Calculated properties

With r2SCAN+rVV10, we obtain for 1T-HfSe2 monolayer, free-standing, with adjacent upper-face and lower-face Se vacancies at minimum separation and one Au atom (landing site, 46 atoms in the sheet supercell) (remark: the spin state depends on the k-mesh) a highest occupied level relative to vacuum on the atom side of -4.86 eV and a LUMO energy relative to the vacuum level on the atom's side of -4.76 eV.

Calculations on one Co atom on free-standing pristine monolayer 1H-WSe2, at 4% biaxial tension (where it lands, in a periodic sheet of 81 atoms) with r2SCAN+rVV10 yield a highest occupied level relative to vacuum on the atom side of -4.56 eV and a LUMO energy relative to the vacuum level on the atom's side of -4.15 eV.

With r2SCAN+rVV10, we obtain for single Mg adatom on a free-standing pristine 1T-PtSe2 monolayer (landing site, 48 atoms in the sheet supercell) a highest occupied level relative to vacuum on the atom side of -4.69 eV and a LUMO energy relative to the vacuum level on the atom's side of -3.91 eV.

With r2SCAN+rVV10, we obtain for one Ca atom on free-standing monolayer h-BN with a 21.8° tilt boundary of pentagons and heptagons, with B-B bonds (where it lands from above, in a periodic sheet of 96 atoms) (remark: the cell has a second, opposite boundary) a highest occupied level relative to vacuum on the atom side of -3.35 eV and a LUMO energy relative to the vacuum level on the atom's side of -2.26 eV.

Calculations on one Mn atom on suspended single-layer 1H-MoTe2 with one O substituting for Te on the upper side (adsorbed from above, 63-atom sheet supercell) with r2SCAN+rVV10 yield a highest occupied level relative to vacuum on the atom side of -4.42 eV and a LUMO energy relative to the vacuum level on the atom's side of -3.94 eV.

With HSE06+rVV10 on r2SCAN+rVV10 geometries, we obtain for 1T-HfSe2 monolayer, free-standing, with one top-side Se point vacancy and one Ru atom (adsorbed from above, 47-atom sheet supercell) a highest occupied level relative to vacuum on the atom side of -6.03 eV and a LUMO energy relative to the vacuum level on the atom's side of -4.72 eV.

With HSE06+rVV10 on r2SCAN+rVV10 geometries, we obtain for single Pb atom on freestanding 1H-phase WSe2 monolayer with two Se vacancies on opposite faces at nearest sites (landing site, 79 atoms in the sheet supercell) a highest occupied level relative to vacuum on the atom side of -4.95 eV and a LUMO energy relative to the vacuum level on the atom's side of -3.99 eV.

With r2SCAN+rVV10, we obtain for one Na atom on free-standing pristine monolayer 1H-MoS2 (where it lands, in a periodic sheet of 81 atoms) (remark: the spin state depends on the k-mesh) a highest occupied level relative to vacuum on the atom side of -3.65 eV and a LUMO energy relative to the vacuum level on the atom's side of -3.57 eV.